DFT results

* hcp Fe (No. 194), sheared by +0.75% between the [0001] and [1-100] axes: PET-OMat-S (machine-learned potential) strain energy Es 0.203 meV per atom, tangential stress 0.833 GPa
* AgBiF4 (No. 141), biaxially strained by +2.4% in the (001) plane: r2SCAN strain energy Es 6.293 meV per atom, mean in-plane stress (negative in compression) 2.742 GPa
* Ga5AlN6 (No. 65), biaxially strained by -1% in the (001) plane: MACE-MPA-0 (machine-learned potential) strain energy Es 1.775 meV per atom, mean in-plane stress (negative in compression) -3.068 GPa
* Al2Se2Te (No. 109), uniaxially strained by -1.5% along [100]: r2SCAN strain energy Es 1.228 meV per atom, uniaxial stress (tension positive) -0.902 GPa
* brownmillerite Ba2In2O5, ε_biax = +2% in the (001) plane, all other strains zero: MACE-MPA-0 (machine-learned potential) strain energy Es 8.933 meV per atom, mean in-plane stress (negative in compression) 3.828 GPa
* MnCo (No. 221), biaxially strained by +2.4% in the (110) plane: MACE-MPA-0 (machine-learned potential) strain energy Es 15.02 meV per atom, mean in-plane stress (negative in compression) 7.986 GPa
* Mg3ZnO4 (No. 221), biaxially strained by -1% in the (001) plane: PET-MAD-S 1.6 (machine-learned potential) strain energy Es 1.915 meV per atom, mean in-plane stress (negative in compression) -3.368 GPa
* AlGa2PAs2 (No. 119), uniaxially strained by +3% along [100]: PBEsol strain energy Es 6.827 meV per atom, uniaxial stress (tension positive) 3.285 GPa
* open-framework Si (Si24) (No. 63), sheared by +1.12% between the [010] and [001] axes: spline MEAM (force field) strain energy Es 0.270 meV per atom, tangential stress 0.365 GPa
* 3R-WS2 (No. 160), sheared by +1.2% between the [11-20] and [1-100] axes: rVV10 strain energy Es 0.723 meV per atom, tangential stress 1.040 GPa
* MgCd4S5 (R3m), -3.6% biaxial strain in the (11-20) plane: PBEsol strain energy Es 16.83 meV per atom, mean in-plane stress (negative in compression) -3.012 GPa
* BaNbP2O8 (C2/m), +0.75% uniaxial strain along [100]: MACE-MPA-0 (machine-learned potential) strain energy Es 0.152 meV per atom, uniaxial stress (tension positive) 0.420 GPa
* K2Li2ThO4 (No. 12), biaxially strained by -0.75% in the (001) plane: r2SCAN strain energy Es 0.511 meV per atom, mean in-plane stress (negative in compression) -0.678 GPa
* LaPdCuZn (No. 160), biaxially strained by -2.4% in the (11-20) plane: HSE06 (remark: doubtful) strain energy Es 9.439 meV per atom
* rocksalt GaN (No. 225), biaxially strained by -2% in the (111) plane: GFN1-xTB (tight binding) strain energy Es 6.475 meV per atom, mean in-plane stress (negative in compression) -4.887 GPa
* Sc4In3N7 (No. 160), -4.5% uniaxial deformation along [0001], cell otherwise fixed: PBEsol (remark: doubtful: two programs disagree under PBEsol) strain energy Es 29.25 meV per atom